TASK run on O vacancy with 2 added F atoms near the amorphous HfO2/amorphous In3GaZn2O8 interface, distance from interface 2 into the amorphous HfO2: 0.0 Å (remark: one site in one model; shallow levels aren't counted) finished: q for E_VBM ≤ EF ≤ E_CBM in a-In3GaZn2O8 = 0.00 e
rev-vdW-DF2 run on loss of one H atom from adsorbed CHNH2 to the Si/Ti-terminated Ti5Si3(0001) surface, leaving CNH2* and H* (remark: the program warned about an electronic state) finished: C-H separation at the saddle point for the dissociating bond = 1.41 Å, rigid-slab imaginary frequency at the first-order saddle point, given as a positive number = 481 cm-1, net atomic Bader charges summed over the adsorbate in the transition state = -1.29 e, ZPE(TS) − ZPE(reactant state) = -0.13 eV
harmonic transition-state theory on r2SCAN+rVV10//rev-vdW-DF2 run on CHNH* → CH* + NH* on Si-terminated NbSi2(10-12) (remark: the same calculation in rev-vdW-DF2 missed its lab check on barriers; the surface itself rearranges) finished: log10(k_rev/s⁻¹) at 300 °C, per site at unit coverages = -3.9
RPBE on r2SCAN geometries run on cubic nickel monoaluminide (space group Pm-3m), substitutional Mg on the Al sublattice at an anti-phase boundary on (110), fault vector 1/2[1-11], slid laterally off the ideal configuration (remark: not checked against measurements) finished: E_seg at the site nearest the fault plane, negative for binding = 0.025 eV, ΔE_seg (most favorable site near the fault, negative = segregation favored) = 0.007 eV
r2SCAN+rVV10 run on H2O on clean Ta(110), molecular adsorption, coverage 0.81 nm⁻² (remark: at best metastable, as a reacted form is lower in r2SCAN+rVV10) finished: adsorbate charge state from Bader charge analysis (net charge, electron gain negative) = -0.06 e, work function change upon adsorption = -0.61 eV
r²SCAN run on In-Ga-Zn oxide (amorphous, 2:1:1 metal atomic ratio), O atom (bonded to 1 In and 2 Ga; 2.33 Å from the defect) at an O vacancy holding one H (charge -1; as H on metal; the missing O was bonded to 3 In and 1 Ga; nearest metals In at 1.8 Å, In at 2.4 Å, Ga at 2.6 Å, In at 3.5 Å and In at 3.6 Å) (remark: such values missed their lab check; a learned potential made the glass; it may ionize in a larger cell; metals trap two of the electrons, and in HSE06 such forms are almost never as stable as charge +1; includes a lasting rearrangement of the glass) finished: C_Q (e²qQ/h) of ¹⁷O = 3.35 MHz, asymmetry ηQ of the quadrupole coupling tensor = 0.85
r²SCAN run on amorphous In-Ga-O with In:Ga = 1:2, O atom (bonded to 1 In and 2 Ga at 1.80 to 2.14 Å), defect-free, melt-quenched sample 2 (remark: such values missed their lab check; a learned potential made the glass) finished: C_Q (e²qQ/h) of ¹⁷O = 5.11 MHz, asymmetry ηQ of the quadrupole coupling tensor = 0.74
ωB97X-D3(BJ) run on gaseous BFCl2⁺, doublet, cation of: dichlorofluoroborane finished: Hirshfeld charge on B = 0.38 e, Hirshfeld charge on F = -0.04 e, Hirshfeld (stockholder) charge of each Cl atom = 0.33 e, Hirshfeld Nα − Nβ for the B atom = 0.02, Hirshfeld Nα − Nβ for the F atom = 0.00, per-atom Cl Hirshfeld spin population = 0.49
r2SCAN+rVV10 run on CoCp2 adsorbed on bare Co(0001), coverage 1.19 per nm², intact (remark: partly dissociated, with a bond stretched by over 18%; at best metastable, as a reacted form is lower in r2SCAN+rVV10) finished: shortest adsorbate Co–surface Co bond length = 2.26 Å, shortest interfacial C-Co bond, adsorbate C to substrate Co = 2.21 Å, shortest interfacial H-Co bond, adsorbate H to substrate Co = 1.85 Å, maximum change in Co–C bond length upon adsorption = 1.294 Å, largest change in carbon-carbon bond length on adsorption = 0.040 Å, maximum change in C–H bond length upon adsorption = 0.036 Å
PBEsol ΔSCF on r2SCAN geometries run on beta-Si3N4 (space group P63/m), Ti on Si's site, charge 0, atom: N with 2 Si at 1.71 Å and 1 Ti at 1.88 Å, 1.9 Å from the defect (remark: such values missed their lab check) finished: ΔEB(N 1s) relative to the same site in the perfect lattice = -0.58 eV, ΔEB(N 1s) relative to the perfect-crystal N site average = -0.86 eV
CCSD(T)//ωB97X-D3(BJ) run on gas-phase ion-pair formation e⁻ + In(allyl)Me → In(allyl)⁺ + CH3⁻ + e⁻ (remark: not checked against measurements) finished: thermochemical reaction threshold ΔE(0 K) = 7.68 eV
ωB97M-V//ωB97X-D3(BJ) run on the gas-phase dissociation Zr(tBu)Cl3⁻ → ZrCl3 + tBu⁻ (remark: not checked against measurements) finished: dissociation energy at 0 K = 3.98 eV
HSE06//r2SCAN+rVV10 run on originally bare (0001) face of alpha-Al2O3 after uptake of 15.3 HCl molecules per square nanometer, removal of one surface atom as H2O(g), 1.37 nm^2 surface supercell (remark: not checked against measurements; a rebuilt layer, which a real surface needn't reach; an upper bound) finished: ΔE_removal at the most favorable site found, with any ligands drawn from the surface = 1.39 eV
r2SCAN + Boltzmann transport with a constant relaxation time run on orthorhombic Rh1 Si1 Y1 (space group Pnma), after r2SCAN structural relaxation, unit cell with b < a < c (remark: this method missed its lab check on Hall coefficients for a constant mean free path) finished: ordinary low-field Hall coefficient RH for B ∥ a at 295 K (negative for electrons) = 1.51 ×10⁻¹⁰ m³/C, low-field Hall coefficient R0 for H ∥ b at T = 295 K = 1.98 ×10⁻¹⁰ m³/C, 295 K low-field ordinary Hall coefficient (B along c, electrons negative, holes positive) = -3.27 ×10⁻¹⁰ m³/C, orientationally averaged weak-field ordinary Hall coefficient at 295 K = 0.072 ×10⁻¹⁰ m³/C
ωB97M-V//ωB97X-D3(BJ) run on gas-phase ion-pair formation e⁻ + TiCl3(NHMe) → TiCl2(NHMe)⁺ + Cl⁻ + e⁻ (remark: not checked against measurements) finished: thermochemical reaction threshold ΔE(0 K) = 8.28 eV
optB88-vdW//PBE0-D3(BJ) run on gas-phase reaction SiH3Br → SiH2Br + H (remark: not checked against measurements) finished: reaction enthalpy ΔrH at T = 298 K = 368.0 kJ mol⁻¹